Simulation summary

[HSE06 on r2SCAN geometries] amorphous InGaZnO4 of low density (4.75 g/cm³), O atom (bonded to 3 Ga; 3.96 Å from the defect) at interstitial H (charge -1; as a hydroxyl; nearest metals Zn at 2.5 Å, In at 2.8 Å, Ga at 2.9 Å, In at 2.9 Å and Ga at 3.5 Å) (remark: such values missed their lab check; a learned potential made the glass; it may ionize in a larger cell; metals trap two of the electrons, and in HSE06 such forms are almost never as stable as charge +1; includes a lasting rearrangement of the glass): ¹⁷O quadrupole coupling C_Q (eQV_zz/h) = 5.09 MHz
[LAK on r2SCAN geometries] amorphous In-Ga-Zn oxide (In:Ga:Zn = 4:2:3), O atom (bonded to 1 In and 2 Zn; 3.44 Å from the defect) at interstitial H (charge -1; as H on metal; nearest metals Ga at 1.8 Å, In at 1.8 Å, Zn at 2.5 Å, In at 2.8 Å and Ga at 2.8 Å) (remark: such values missed their lab check; a learned potential made the glass; usually not the lowest form at this charge): ¹⁷O quadrupole coupling C_Q (eQV_zz/h) = 4.18 MHz
[r²SCAN] amorphous indium gallium zinc oxide with an atomic ratio of In:Ga:Zn = 3:1:2, O atom (bonded to 2 In, 1 Ga and 1 Zn; to 1 In and 3 Zn without the defect; 3.54 Å from the defect) at interstitial H (charge -1; as a hydroxyl; nearest metals Ga at 2.3 Å, In at 2.7 Å, In at 2.7 Å, Zn at 3.1 Å and In at 3.2 Å) (remark: such values missed their lab check; a learned potential made the glass; metals trap two of the electrons, and in HSE06 such forms are almost never as stable as charge +1; includes a lasting rearrangement of the glass): ¹⁷O quadrupole coupling C_Q (eQV_zz/h) = 1.91 MHz, EFG asymmetry parameter η = 0.76